Calculated properties

| formula | symmetry | system | method | remark | result |
|---|---|---|---|---|---|
| Ag$_{2}$CuIn$_{2}$ | I4/mmm | - | RPA@r2SCAN | - | formation energy 0.05 eV per atom |
| SrAl$_{6}$Zn$_{4}$ | P$\bar{6}$m2 | - | r2SCAN+rVV10+SOC | doubtful | near-Fermi-level density of states (DOS, window half-width ≈ 0.4 eV) 0.336 states/eV per atom |
| In2TaNbO8 | P2 | +1.2% biaxial strain in the (010) plane | PET-MAD-S 1.6 (machine-learned potential) | - | E$_{strained}$ − E$_{unstrained}$ 3.152 meV atom⁻¹; avg. in-plane stress (+ = tension) 3.472 GPa |
| TaNb$_{2}$Mo$_{3}$ | P2/m | - | PET-MAD-S 1.6 (machine-learned potential) | - | lowest zone-center optical phonon frequency (negative if imaginary) 95.58 1/cm |